| Formula | System | Method | Remark | Result |
|---|---|---|---|---|
| interstitial In atom in fluorinated silicate glass (SiOF) containing 7% F | Fermi level at mid-gap | DD-PBE0 on r2SCAN geometries | not checked against measurements; the glass is a bond-switching model | stable charge state q 1 e |
| O-covered Mo(110) (0.50 ML, threefold sites, 2×1) | Ru atom (in C8H8O2Ru; bonded to 4 C, and to O and 3 Mo of the surface) of reacted tricarbonyl(1,3-cyclohexadiene)ruthenium (split into C8H8O2Ru (on Mo and O) and CO (on Mo)), coverage 0.89 per nm² | RPBE ΔSCF on r2SCAN+rVV10 geometries | its lab check passed, but had no case like this; its calibration, in a metal, may not carry over; other products may be lower; less sure for a transition metal in a compound | binding energy E_b of the ruthenium 3d5/2 level with respect to the Fermi energy after calibration to one experimental line 280.21 eV |